Computed values

Task: estimate the PBE+D3(BJ) result for In3P2Sb (#44).
Answer: bulk modulus K 55 GPa

Task: estimate the DFT-PBE result for WSnS4 (#164) (remark: doubtful: it includes the strain energy of another functional's geometry).
Answer: formation enthalpy -0.30 eV/atom

Q: What does PET-OMat-S (machine-learned potential) give for ordered AuIn1.5Al0.5 (#65)?
A: The G_VRH is 19.16 GPa, the E_VRH is 52.43 GPa, the Poisson's ratio (Hill) is 0.368, the aggregate compressional wave velocity VP is 3.161 km s⁻¹, the polycrystalline transverse sound velocity is 1.444 km s⁻¹ and the elastic-constant Debye temperature TD is 170.3 K.

Experiment gives InP (F-43m) an electron mass of 0.077 m_e (conductivity).
Task: estimate the PBE+SOC result for zinc-blende InP.
Answer: me* 0.04 m_e

Q: What does GW (G₀W₀@PBE) give for InBN2 (#115) (+1.5% uniaxial strain along [110], other dimensions held)?
A: The computed minimum direct energy gap is 1.289 eV.

Q: What does rVV10 give for IrCo3Si4 (R3)?
A: The G_VRH is 91.71 GPa, the E_VRH is 241.0 GPa, the c11 is 332.4 GPa, the c12 is 151.9 GPa, the c13 is 150.5 GPa and the c33 is 372.7 GPa.

Task: estimate the DFT-r2SCAN result for TiTaSi4 (#11).
Answer: length of lattice vector a 7.066 Å, b 3.574 Å, lattice constant c 7.132 Å, volumetric mass density 6.492 g/cm³, average nearest-neighbour interatomic distance 2.497 Å and ∠(a, c) of the conventional cell 104.3 °

Task: estimate the DFT-PBE result for W2CrCo3Ga2 (#224).
Answer: maximum site-projected spin moment 0.740 μB

Task: estimate the HSE03 result for Al3SbAs2 (#156).
Answer: computed band gap 1.20 eV

As measured, AlPO4 (phase not stated) has a density of 2.56 g/cm³ (specific gravity).
Task: estimate the DFT-PBEsol result for AlPO4 (#82).
Answer: length of lattice vector a 5.051 Å, lattice constant c 7.417 Å, volumetric mass density 2.141 g/cm³, average nearest-neighbour interatomic distance 1.568 Å, distance from oxygen to the closest atom in its first coordination shell 1.533 Å and longest O bond length in the first coordination shell 1.533 Å

Task: estimate the MACE-MPA-0 (machine-learned potential) result for ordered Mg0.5Zn0.5O (#166) (+0.5% uniaxial strain along [11-20]).
Answer: min. optical phonon freq. at Γ (imag. as negative) 102.8 cm^-1

Q: What does PET-MAD-S 1.6 (machine-learned potential) give for ordered Cd0.25Zn0.75S0.5Te0.5 (#35)?
A: The average volume per atom is 25.3 Å^3/atom.

Task: estimate the DFT-PBEsol result for Mn15Co (#221).
Answer: average volume per atom 10.8 Å^3/atom

Task: estimate the DFT (LDA) result for RuPdGe (#129).
Answer: average DOS within approximately ±0.2 eV of the Fermi level 1.220 states/eV per atom

Experiment gives unstrained ZnS (zincblende, F-43m) a band gap of 3.54 eV (300 K, direct).
Q: What does HSE06@PBE give for zinc-blende ZnS (#216) (-1.5% biaxial strain in the (001) plane)?
A: The computed band gap is 3.42 eV.

Q: What does DFT-PBEsol give for Sr2RuBiO6 (#225) (remark: not the ground state)?
A: The volumetric mass density is 6.631 g/cm³, the average nearest-neighbour interatomic distance is 2.170 Å, the length of lattice vector a is 8.350 Å and the mean bond length between the Ru site and its 6 nearest neighbours is 1.936 Å.

Task: estimate the Stillinger-Weber (force field) result for ordered Hg0.5Zn0.5Se (#156) (P3m1 order with 25% unlike pairs).
Answer: average volume per atom 25.3 Å^3/atom

In experiments on SrO (Fm-3m), the bulk modulus is 88 GPa (rocksalt, adiabatic).
Task: estimate the DFT-PBE result for NaCl-type SrO.
Answer: bulk modulus K 84 GPa

Task: estimate the PBE+U result for SrFe2Nb2O9 (#41).
Answer: formation enthalpy -2.63 eV/atom

Q: What does RPBE give for MgSiNSb (#156)?
A: The G_VRH is 29.88 GPa, the E_VRH is 75.52 GPa, the c11 is 127.3 GPa, the c12 is 31.81 GPa and the c13 is 18.44 GPa.

Q: What does MACE-MPA-0 (machine-learned potential) give for ordered Ba0.5Sr0.5NbO3 (#123) (at 3 GPa)?
A: The average volume per atom is 13.7 Å^3/atom.

Q: What does DFT-PBE give for PbTiO2S (#99) (at 10 GPa) (remark: doubtful)?
A: The average high-frequency dielectric constant is 10.05.

Q: What does DFT-PBEsol give for ordered Ti0.5Hf0.5Si0.5Ge0.5 (#25)?
A: The volumetric mass density is 8.336 g/cm³, the average nearest-neighbour interatomic distance is 2.664 Å, the length of lattice vector a is 3.754 Å, the b is 7.624 Å, the lattice constant c is 4.553 Å and the mean bond length between the Hf site and its 12 nearest neighbours is 2.865 Å.

Q: What does LAK give for Zr2NbN3 (#187)?
A: The average DOS within approximately ±0.2 eV of the Fermi level is 0.567 states/eV per atom.

Task: estimate the DFT-PBEsol result for ZnGaPS (#160).
Answer: formation enthalpy -0.59 eV/atom

Task: estimate the DFT-PBE result for zinc-blende MgSe (#216).
Answer: ε(0) 7.3

As measured, unstrained Cu3AsSe4 (I-42m) has a band gap of 0.88 eV (298 K).
Task: estimate the DFT-PBE result for Cu3AsSe4 (#121) (+3% uniaxial strain along [100]).
Answer: computed band gap 0.00 eV

Q: What does DFT-PBE give for Fe9Ni3C5 (#189)?
A: The length of lattice vector a is 8.271 Å and the lattice constant c is 2.619 Å.

Q: What does B3LYP give for ordered Ge0.75Si0.25 (#160) (+1.2% shear strain between [0001] and [11-20])?
A: The computed minimum direct energy gap is 1.392 eV.

Task: estimate the PET-OMAD-S (machine-learned potential) result for high tridymite (SiO2) (-2% biaxial strain in the (11-20) plane).
Answer: total energy per atom referenced to zero strain 9.333 meV per atom and half-trace of the in-plane stress tensor (compression negative) -4.313 GPa

Q: What does DFT (LDA) give for rock-salt VC (#225) (remark: without LO-TO splitting)?
A: The highest Γ-point phonon frequency is 586 cm^-1.

Task: estimate the DFT-r2SCAN result for fluoroperovskite TlCaF3 (on the lattice of CsCaF3).
Answer: average nearest-neighbour interatomic distance 2.450 Å and mean bond length between the Tl site and its 12 nearest neighbours 3.200 Å